Computed values

compound, symmetry, method, remark, highest-frequency Γ mode without LO–TO splitting [cm^-1]
monoclinic Sn4Ag2Co, "C2/m, no. 12", PET-OMat-S (machine-learned potential), without LO-TO splitting, 225
rhombohedral GaCuPdBa, "R3m, no. 160", SevenNet-0 (machine-learned potential), without LO-TO splitting, 184
Ta2Nb2SiP7, P1, PET-OMat-S (machine-learned potential), without LO-TO splitting, 383
hexagonal V2CO, "P63/mmc, no. 194", hybrid DFT (HSE06), without LO-TO splitting, 801
cubic HgAg3, "Pm-3m, no. 221", DFT-PBEsol, without LO-TO splitting, 152
orthorhombic Pd4TiMg, "Cmmm, no. 65", DFT-PBEsol, without LO-TO splitting, 332
SmSnO, P4/nmm, MACE-MPA-0 (machine-learned potential), without LO-TO splitting, 447
CaLaScCu6, P6/mmm, DFT-PBEsol, without LO-TO splitting, 256